ordered Hf₀.₅Zr₀.₅O₂(010) surface [Pmmn, orthorhombic], film thickness 3.6 Å
functional: HSE06@PBE
electron affinity: 1.78 eV

orthorhombic AIS(010) surface, film thickness 12.3 Å
functional: PBEsol
electron affinity: 4.77 eV

HfSiC₂(112̄0) surface [R3m, rhombohedral], film thickness 8.3 Å
functional: PBE
electron affinity: 3.03 eV

ordered Hg₀.₅Zn₀.₅Se₀.₅Te₀.₅(112̄0) surface [R3m, rhombohedral], film thickness 6.5 Å
functional: PBEsol
electron affinity: 4.29 eV

cadmium(II) chloride [R3̄m, rhombohedral], nanosheet, layer count 1
functional: r2SCAN
electron affinity: 3.79 eV

magnesium germanium nitride(112̄0) surface [P3m1, trigonal], film thickness 9.6 Å
functional: PBE
electron affinity: 4.00 eV

strontium monotelluride, film, in (110) orientation,, ca. 9 Å thick, outermost strontium exchanged for lead
functional: LDA
electron affinity: 4.49 eV

Hf₂N₂S(112̄0) surface [P6₃/mmc, hexagonal], film thickness 7.1 Å
functional: PBEsol
electron affinity: 4.37 eV

ordered InTe₀.₂₅Se₀.₂₅S₀.₅ [Cm, monoclinic], nanosheet, 2 layers thick
functional: HSE06@PBE
remark: doubtful
electron affinity: 4.02 eV

gallium(III) antimonide-I(110) surface, film thickness 10.8 Å
functional: HSE06
electron affinity: 3.81 eV
measured: electron affinity 4.06 eV (single crystal, (110) face, photoelectric threshold minus gap)

fluorite cadmium(II) fluoride(111) surface [Fm3̄m, cubic], film thickness 12.5 Å
functional: PBEsol
electron affinity: 5.18 eV
measured: CdF2 (fluorite, Fm-3m): electron affinity 4 eV (single crystal, photoemission yield)

Ga₃TlGe₄Te₄ [Cm, monoclinic], nanosheet, 2 layers thick
functional: revPBE+D3(BJ)
remark: doubtful
electron affinity: 4.28 eV